DFT results

r²SCAN gives orthorhombic K2Pt3Au [Cmcm, no. 63] a net magnetic moment μ of 0.00 Bohr magnetons per atom.